DFT results

- Ca2In (Pnma), (010) facet, film 8.0 angstroms in thickness: rev-vdW-DF2 (remark: doubtful: it includes the strain energy of another functional's geometry) γ_surf 0.78 J/m^2
- YScPd (Pnma), (001) facet, film 4.2 angstroms in thickness: PBEsol γ_surf 1.11 J/m^2
- Ti2RuSi2 (P4/mbm), (100) surface, 12.3 Å film: r²SCAN+rVV10 (remark: doubtful: it includes the strain energy of another functional's geometry) γ_surf 2.64 J/m^2
- D03 Ta3W (Fm-3m), (110) surface, 9.2 Å film: EAM (force field) γ_surf 2.11 J/m^2
- blossite (Cu2V2O7), (010) facet, film 15.2 angstroms in thickness: MACE-MPA-0 (machine-learned potential) (remark: not the ground state) γ_surf 0.22 J/m^2
- LaAlGe2 (Cmcm), (001) facet, film 11.8 angstroms in thickness: BEEF-vdW (remark: doubtful: it includes the strain energy of another functional's geometry) γ_surf 0.57 J/m^2
- RuNi5Al6 (Cmmm), (010) facet, film 12.3 angstroms in thickness: LDA (remark: doubtful: it includes the strain energy of another functional's geometry) γ_surf 2.14 J/m^2
- Ni2CuAl4 (R-3m), (11-20) surface, 10.1 Å film: r²SCAN γ_surf 1.58 J/m^2